At the r2SCAN+rVV10 level, the (100) Ca3Au2Bi2 surface (Cmmm, #65) (terminated by Ca3Au2Bi2 over Ca3Au2Bi2) shows a specific surface energy of 1.2 J/m^2.
According to r2SCAN+rVV10, the (001) surface of GeTe (Pnma) (ending in Ge over 2 Te) has a specific surface energy of 0.3 J/m^2.